{"formula": "ordered Sc3Hf1.5Ti0.5N4", "sg": "Cm", "xc": "HSE", "density of states within about 0.4 eV of the Fermi level [states/eV per atom]": 0.260, "energy of mixing from Sc3Hf2N4 and Sc3Ti2N4 in the R-3m structure [meV/atom]": 5.988}
{"formula": "Au2Cu13", "sg": "P-1", "case": "Cd at the Au position (Cd_Au), sublattice concentration 1/4", "xc": "DFT-LDA", "density of states within about 0.4 eV of the Fermi level [states/eV per atom]": 0.288}
{"formula": "orthorhombic AlO4W", "sg": "Cmmm, No. 65", "case": "substitutional Br on the W site, sublattice concentration 1/4", "xc": "GGA-PBEsol", "remark": "doubtful: the average over energy may be far from the value at the Fermi level itself, and can even change the other way", "density of states within about 0.4 eV of the Fermi level [states/eV per atom]": 0.223}
{"formula": "MgTi5N6", "sg": "C2/m", "case": "W at the Ti position (W_Ti) (site 3 of 3), sublattice concentration 1/15", "xc": "HSE", "density of states within about 0.4 eV of the Fermi level [states/eV per atom]": 0.226}
{"formula": "V6Mo5Ir", "sg": "Immm", "case": "neutral Ir-on-Mo antisite (site 2 of 3), 24-atom cell", "xc": "r2SCAN+D3(BJ)+SOC", "density of states within about 0.4 eV of the Fermi level [states/eV per atom]": 0.540}
{"formula": "IrGaO4", "sg": "I41md", "case": "neutral vacant Ir site (Va_Ir), 24 atoms per supercell", "xc": "MS-PBEl", "density of states within about 0.4 eV of the Fermi level [states/eV per atom]": 0.526}
{"formula": "Ir2Si", "sg": "Pnma", "case": "Pt at the Ir position (Pt_Ir) (site 1 of 2), sublattice concentration 1/16", "xc": "HSE", "density of states within about 0.4 eV of the Fermi level [states/eV per atom]": 0.354}
{"formula": "YAl6", "sg": "P4/nbm", "case": "Sr at the Y position (Sr_Y), sublattice concentration 1/4", "xc": "r2SCAN+D3(BJ)", "density of states within about 0.4 eV of the Fermi level [states/eV per atom]": 0.275}
{"formula": "Ru2Si", "sg": "Pnma", "xc": "GGA-PBEsol", "density of states within about 0.4 eV of the Fermi level [states/eV per atom]": 0.781}
{"formula": "alpha-iron disilicide", "case": "Sc at the Fe position (Sc_Fe), sublattice concentration 1/8", "xc": "DFT-LDA", "density of states within about 0.4 eV of the Fermi level [states/eV per atom]": 0.569, "spin polarisation near the Fermi level [%]": 9.59, "net spin moment of the cell [μB]": 2.188, "largest spin moment on one atom [μB]": 0.338}
{"formula": "Sr2Cu3Ga4Ge", "sg": "P-4m2", "case": "In at the Ge position (In_Ge), sublattice concentration 1/4", "xc": "GGA-PBEsol", "density of states within about 0.4 eV of the Fermi level [states/eV per atom]": 0.398}
{"formula": "Ca6Au5Cu", "sg": "Cmmm", "case": "neutral Ca antisite on the Au site (Ca_Au) (site 1 of 3), 36 atoms per supercell", "xc": "r2SCAN+SOC", "density of states within about 0.4 eV of the Fermi level [states/eV per atom]": 0.559}